Calculated properties

crystal & system & functional & remark & result \\
\hline
cadmium-doped wurtzite ZnO (25% of cation sites) & (0001) film at -2% biaxial strain, one quasi-random Zn36Cd12O48 cell, single domain & LDA & not checked against measurements; the gap is narrow, which makes responses unsure & e33 1.20 C m⁻²; e31 -0.85 C m⁻²; e15 -0.65 C m⁻²; e31,f -1.49 C m⁻² \\
polar orthorhombic HfO2 whose cation sites are 3.12% La and 3.12% Al, with 1.56% of the O sites vacant to compensate & stress-free, one quasi-random Hf30LaAlO63 cell, single domain, axis 1 the long one and 3 along the polarization as counted from fluorite & r2SCAN & not checked against measurements & e33 -1.39 C m⁻²; e31 -1.63 C m⁻²; e32 -1.57 C m⁻²; e15 -0.26 C m⁻²; e24 0.50 C m⁻² \\
wurtzite AlN:In with 8.33% cation substitution and In columns running along the c axis & stress-free, Al44In4N48 cell, single domain & r2SCAN+rVV10 & not checked against measurements & e33 1.44 C m⁻²; e31 -0.60 C m⁻²; e15 -0.34 C m⁻²; e31,f -1.00 C m⁻² \\
gallium-doped wurtzite Al0.67Sc0.33N (50% of cation sites) & stress-free, one quasi-random Ga24Sc16Al8N48 cell, single domain & r2SCAN+rVV10 & not checked against measurements & e33 1.89 C m⁻²; e31 -0.60 C m⁻²; e15 -0.26 C m⁻²; e31,f -1.64 C m⁻² \\
polar orthorhombic (Pca21) Hf0.5Zr0.5O2 with Si on 3.12% of the cation sites and uncompensated vacancies on 3.12% of the O sites & stress-free, one quasi-random Zr16Hf15SiO62 cell, single domain, axis 1 the long one and 3 along the polarization as counted from fluorite & r2SCAN+rVV10 & not checked against measurements & e33 -1.27 C m⁻²; e31 -1.53 C m⁻²; e32 -1.73 C m⁻²; e15 -0.20 C m⁻²; e24 0.59 C m⁻² \\
polar Pca2₁ phase of HfO2 with 3.12 cat.% Y and 3.12 cat.% Ta & stress-free, one quasi-random Hf30YTaO64 cell, single domain, axis 1 the long one and 3 along the polarization as counted from fluorite & r2SCAN & not checked against measurements & e33 -1.31 C m⁻²; e31 -1.94 C m⁻²; e32 -1.48 C m⁻²; e15 -0.30 C m⁻²; e24 0.64 C m⁻² \\
wurtzite-type AlN with indium substituted on 16.7% and yttrium on 16.7% of the cation sites & stress-free, one quasi-random Al32In8Y8N48 cell, single domain & PBEsol & not checked against measurements & e33 1.69 C m⁻²; e31 -0.67 C m⁻²; e15 -0.43 C m⁻²; e31,f -1.41 C m⁻² \\
polar orthorhombic (Pca21) Hf0.5Zr0.5O2 with Ti on 6.25% of the cation sites & (111) film at +2% biaxial strain, one quasi-random Hf15Zr15Ti2O64 cell, single domain, axis 1 the long one and 3 along the polarization as counted from fluorite & LDA & not checked against measurements & e33 -1.96 C m⁻²; e31 -2.87 C m⁻²; e32 -2.23 C m⁻²; e15 -0.54 C m⁻²; e24 0.70 C m⁻² \\
polar orthorhombic ZrO2 (space group 29) with cation-site Gd at 6.25% and compensating O vacancies on 1.56% of the O sublattice & (111) film at -2% biaxial strain, one quasi-random Zr30Gd2O63 cell, single domain, axis 1 the long one and 3 along the polarization as counted from fluorite & PBEsol & not checked against measurements; the polar phase is strongly distorted & e33 0.17 C m⁻²; e31 1.01 C m⁻²; e32 -0.58 C m⁻²; e15 0.29 C m⁻²; e24 1.18 C m⁻² \\
polar orthorhombic (Pca21) ZrO2 & (111) film at 0% biaxial strain, single domain, axis 1 the long one and 3 along the polarization as counted from fluorite & LDA & not checked against measurements & e33 -1.78 C m⁻²; e31 -1.21 C m⁻²; e32 -1.72 C m⁻²; e15 -0.19 C m⁻²; e24 0.77 C m⁻² \\
indium-doped wurtzite Al0.67Sc0.33N (2.08% of cation sites) & stress-free, one quasi-random Al31Sc16InN48 cell, single domain & r2SCAN+rVV10 & not checked against measurements & e33 2.50 C m⁻²; e31 -0.74 C m⁻²; e15 -0.25 C m⁻²; e31,f -2.34 C m⁻² \\
ZrO2:Ti (Pca2₁, Ti on 12.5% of cation sites) & (001) film at -2% biaxial strain, one quasi-random Zr28Ti4O64 cell, single domain, axis 1 the long one and 3 along the polarization as counted from fluorite & r2SCAN+rVV10 & not checked against measurements & e33 -1.15 C m⁻²; e31 -1.68 C m⁻²; e32 -2.49 C m⁻²; e15 -0.23 C m⁻²; e24 0.95 C m⁻² \\
polar orthorhombic (Pca21) HfO2 with In on 12.5% of the cation sites and Ta on 12.5% of the cation sites & stress-free, one quasi-random Hf24In4Ta4O64 cell, single domain, axis 1 the long one and 3 along the polarization as counted from fluorite & r2SCAN+rVV10 & not checked against measurements & e33 -1.53 C m⁻²; e31 -2.16 C m⁻²; e32 -1.50 C m⁻²; e15 -0.32 C m⁻²; e24 0.61 C m⁻² \\
wurtzite-structure AlN with 6.25% cation-site occupancy by silicon and 2.08% charge-compensating metal-site vacancies & (0001) film at -3% biaxial strain, one quasi-random Al44Si3N48 cell, single domain & r2SCAN+rVV10 & not checked against measurements & e33 1.03 C m⁻²; e31 -0.75 C m⁻²; e15 -0.54 C m⁻²; e31,f -1.00 C m⁻² \\
polar orthorhombic (Pca21) HfO2 with Sn on 6.25% of the cation sites & stress-free, one quasi-random Hf30Sn2O64 cell, single domain, axis 1 the long one and 3 along the polarization as counted from fluorite & r2SCAN+rVV10 & not checked against measurements & e33 -1.60 C m⁻²; e31 -1.98 C m⁻²; e32 -1.55 C m⁻²; e15 -0.31 C m⁻²; e24 0.56 C m⁻² \\
polar Pca2₁ phase of HfO2 with 6.25 cat.% Y and 6.25 cat.% Nb & stress-free, one quasi-random Hf28Y2Nb2O64 cell, single domain, axis 1 the long one and 3 along the polarization as counted from fluorite & r2SCAN & not checked against measurements & e33 -1.34 C m⁻²; e31 -2.04 C m⁻²; e32 -1.55 C m⁻²; e15 -0.31 C m⁻²; e24 0.69 C m⁻² \\